rhombohedral MgSe2 (magnesium selenide) [R-3m, rhombohedral], neutral antisite Mg on the Se sublattice, 24-atom cell, Se-rich growth conditions
functional: PBEsol
E_form: 3.36 eV

hexagonal WRuB4 (tungsten ruthenium boride) [P-6m2, hexagonal]
functional: LDA
remark: doubtful: it includes the strain energy of another functional's geometry
formation energy per atom: -0.36 eV atom⁻¹

orthorhombic Ga3N2P [Cmc2_1, orthorhombic], (1 1 0) facet, slab thickness = 10.2 Å
functional: HISS
VBM depth below vacuum: 6.65 eV

tetragonal Nb5Te4 (niobium telluride) [I4/m, tetragonal], (1 0 1) facet, slab thickness = 10.3 Å
functional: HSE06
work function Φ: 4.12 eV

monoclinic Li3SbO4 [P2/c, monoclinic], (0 1 0) facet, slab thickness = 12.2 Å
functional: LDA
surface energy γ: 2.31 J/m2

monoclinic YWN3 (yttrium tungsten nitride) [C2/m, monoclinic]
functional: HSE06
calculated lowest direct band-gap energy E_dir: 1.490 eV

MgIrRhAl [F-43m], (110) surface, 8.5 Å film
functional: PBEsol
work function Φ: 4.55 eV

ordered CaSnAs0.5P0.5, (110) film, ca. 12 Å thick, outermost calcium exchanged for barium
functional: PBEsol
work function Φ: 2.92 eV